Calculated properties

Task: estimate the r2SCAN+rVV10 shifted to the HSE06 gap result for TlAg2SnBr8 (space group P-1).
Answer: calculated blueshift of the absorption onset from the bandgap 0.15 eV, energy at which direct absorption first reaches 10 per micrometre 0.68 eV and theoretical maximum power conversion efficiency of a 0.5 μm thick solar cell from direct absorption 13.2 %

Task: estimate the r2SCAN+rVV10 shifted to the HSE06 gap result for Cs2MgCd2Te4 (space group C2/m).
Answer: calculated blueshift of the absorption onset from the bandgap 0.08 eV, energy at which direct absorption first reaches 10 per micrometre 3.46 eV, direct absorption coefficient at 589 nm 0.00 per μm and theoretical maximum power conversion efficiency of a 0.5 μm thick solar cell from direct absorption 11.1 %

Q: What does r2SCAN shifted to the HSE06 gap+SOC give for rubidium yttrium bismuth telluride (Rb2YBiTe4) (space group P2/m)?
A: The calculated blueshift of the absorption onset from the bandgap is 0.09 eV, the energy at which direct absorption first reaches 10 per micrometre is 1.90 eV, the direct absorption coefficient at 589 nm is 18 per μm and the theoretical maximum power conversion efficiency of a 0.5 μm thick solar cell from direct absorption is 28.9 %.

Task: estimate the r2SCAN shifted to the HSE06 gap result for uranium vanadium selenide (UVSe3) (space group Pnma).
Answer: calculated blueshift of the absorption onset from the bandgap 0.03 eV, energy at which direct absorption first reaches 10 per micrometre 1.39 eV, direct absorption coefficient at 589 nm 26 per μm and theoretical maximum power conversion efficiency of a 0.5 μm thick solar cell from direct absorption 32.0 %

Q: What does r2SCAN+rVV10 shifted to the HSE06 gap give for Al2Te3 (space group Cc)?
A: The calculated blueshift of the absorption onset from the bandgap is 0.26 eV, the energy at which direct absorption first reaches 10 per micrometre is 3.15 eV, the direct absorption coefficient at 589 nm is 0.00 per μm and the theoretical maximum power conversion efficiency of a 0.5 μm thick solar cell from direct absorption is 14.1 %.

Task: estimate the r2SCAN+rVV10 shifted to the HSE06 gap result for monoclinic GaTlS2.
Answer: calculated blueshift of the absorption onset from the bandgap 0.69 eV, energy at which direct absorption first reaches 10 per micrometre 3.62 eV, direct absorption coefficient at 589 nm 0.00 per μm and theoretical maximum power conversion efficiency of a 0.5 μm thick solar cell from direct absorption 4.3 %

Task: estimate the r2SCAN+rVV10 shifted to the HSE06 gap result for IBrCl2 (space group P-1).
Answer: calculated blueshift of the absorption onset from the bandgap 0.45 eV, energy at which direct absorption first reaches 10 per micrometre 3.50 eV, direct absorption coefficient at 589 nm 0.00 per μm and theoretical maximum power conversion efficiency of a 0.5 μm thick solar cell from direct absorption 7.1 %

Task: estimate the r2SCAN+U shifted to the HSE06 gap result for BaTi4O6 (space group Pmm2).
Answer: calculated blueshift of the absorption onset from the bandgap 0.35 eV, energy at which direct absorption first reaches 10 per micrometre 0.93 eV, direct absorption coefficient at 589 nm 35 per μm and theoretical maximum power conversion efficiency of a 0.5 μm thick solar cell from direct absorption 4.2 %